{"formula": "AlBNP", "sg": "R3m", "case": "Zn substituting for Al, 1 in 13", "xc": "rVV10", "substitution energy [eV]": 1.96}